SrCa2Ni3Ir3 [#12]
functional: DFT (r2SCAN)
average volume per atom: 16.9 Å³ per atom

Cs2NiO2 [I4/mmm]
functional: r²SCAN+rVV10
bulk elastic modulus: 29 GPa